Computed values

Within PBEsol, Ga at the Si position (Ga(Si)) in Si4GeC3 in P-43m, #215 (1 in 16) is found to have a ΔE_sub of 0.93 eV.